Simulation summary

* Hf2ZrC3 (P-3m1), neutral Zr vacancy, 24-atom cell: DFT (PBEsol) density of states within about 0.4 eV of the Fermi energy 0.300 states/eV per atom